Simulation summary

Crystal & Symmetry & System & Functional & Result \\
\hline
TiNi4Ga & F-43m & on the lattice of ZrNi4Ga & HSE06 & density of states within about 0.2 eV of the Fermi level 0.509 states/eV per atom \\
Ti2ZrC3 & Immm & - & HISS & density of states within about 0.2 eV of the Fermi level 0.088 states/eV per atom \\
LaPt2Au & No. 123 & - & r2SCAN+D3(BJ)-ATM+SOC & density of states within about 0.2 eV of the Fermi level 0.331 states/eV per atom; mean Fermi velocity 3.702 10⁵ m/s \\
In3NAs2 & No. 156 & (10-10) in-plane biaxial strain of -1% & HSE06 & density of states within about 0.2 eV of the Fermi level 0.074 states/eV per atom; energy relative to the unstrained cell 1.625 meV/atom; mean in-plane stress, positive in tension -1.129 GPa \\
OsTlOCl4 & C2/m & - & r2SCAN & density of states within about 0.2 eV of the Fermi level 0.407 states/eV per atom \\
In2AlNAs2 & P3m1 & - & PBEsol & density of states within about 0.2 eV of the Fermi level 0.109 states/eV per atom \\
Ta3Cr & No. 223 & at the lattice parameters of Mo3Cr & LDA & density of states within about 0.2 eV of the Fermi level 1.199 states/eV per atom; largest spin moment on one atom 0.000 μB \\
AlNb4 & No. 12 & - & WC & density of states within about 0.2 eV of the Fermi level 1.044 states/eV per atom \\